LAK run on Sr2MgSn2O7 in P-421m (remark: doubtful: it includes the strain energy of another functional's geometry) finished: energy of formation = -2.4 eV/atom
GGA-PBEsol run on NbWGe2Si2 in Cm, +2% biaxial strain in the (001) plane finished: lattice constant a = 8.964 Å, lattice constant b = 3.348 Å, lattice constant c = 6.500 Å, density = 8.791 g/cm³, mean distance to the nearest neighbour = 2.676 Å, shortest distance from Nb to its first shell of neighbours = 2.683 Å
r2SCAN0 run on LaGaSc₂O₆ in No. 146, (101̄0) biaxial strain, ε = -3.6% finished: calculated smallest direct gap = 7.172 eV
r2SCAN+rVV10 run on FeCo₃ in No. 221 finished: net moment = 2.0 μB/atom
GGA-PBEsol run on rhombohedral Al4C3 in R-3m, +3% uniaxial strain along [0001] finished: energy relative to the unstrained cell = 10.76 meV/atom, uniaxial stress, positive in tension = 9.757 GPa
PET-OMat-S (machine-learned potential) run on WSi₃O₈ in No. 12 finished: volume = 9 Å³/atom
GGA-PBE run on NiPd₅Ge₂Si in No. 6 finished: mean distance from the Ni site to its 13 nearest neighbours = 2.837 Å
B3LYP run on Sb₂O₂BrI in No. 99 finished: calculated smallest direct gap = 2.829 eV
GGA-PBEsol run on TaGe in No. 225, in the HfGe lattice finished: mean distance to the nearest neighbour = 2.690 Å, mean distance from the Ta site to its 6 nearest neighbours = 2.690 Å
GGA-PBEsol run on wurtzite ZnS in No. 186, wurtzite starting geometry finished: energy of formation = -0.8 eV/atom; vs observed: ZnS (sphalerite, F-43m): formation enthalpy = -206 kJ/mol (298 K)
PET-OMat-S (machine-learned potential) run on GaAl₂Sb₃ in No. 164 finished: energy of formation = 0.1 eV/atom
GGA-PBEsol run on SnC in Fm-3m finished: energy of formation = 1.2 eV/atom